formula	space group	case	theory	m*_DOS,e (HSE06) [mₑ]
ordered Mg0.5Cd0.5GeP2	I-4, no. 82	carriers: electrons	HSE06 with spin-orbit coupling where it matters, at 300 K	0.70